Calculated properties

| crystal | system | functional | remark | ⁶⁷Zn quadrupole coupling C_Q (eQV_zz/h) [MHz] | electric field gradient asymmetry parameter |
|---|---|---|---|---|---|
| a-InGaZnO$_{4}$ cooled at a rate of 270 × 10¹² K/s | Zn atom (neighbours O at 1.95, 2.01, 2.04 and 2.47 Å; H at 1.70 Å; nearest metal Zn at 3.01 Å; 1.7 Å from the defect) at an O vacancy holding one H (charge +1; as H on metal; the missing O was bonded to 2 In and 2 Zn; nearest metals Zn at 1.7 Å, Zn at 2.0 Å, In at 2.1 Å, In at 3.0 Å and In at 3.5 Å) | DFT-r2SCAN | such values missed their lab check; a learned potential made the glass | 11.2 | 0.71 |